DFT results

Calculations on LuAgO<sub>2</sub> [No. 194] with MACE-MPA-0 (machine-learned potential) yield a Hill-averaged shear modulus G<sub>H</sub> of 35.88 GPa, a Hill Young's modulus E<sub>H</sub> of 96.69 GPa, a single-crystal elastic constant C11 of 169.0 GPa, a single-crystal elastic constant C12 of 55.08 GPa, a single-crystal elastic constant C13 of 64.46 GPa and a single-crystal elastic constant C33 of 267.9 GPa.